Within RPBE//r2SCAN+rVV10, the etch step (*O)3Si(NH2) + HCl(g) → (*O)2SiCl(NH2) + *OH (HCl breaking the Si-O back bond) on (101) α-cristobalite SiO2 bearing 4.9 NH2 groups per nm² (cell area 1.63 nm²) (remark: r2SCAN+rVV10 missed its lab check on barriers; a higher saddle may lie on the way; a proton is already shared or passed in the adsorbed state; the surface is metastable, as it has a lower form) is found to have an E(TS) − E(adsorbed reactants) of 1.92 eV.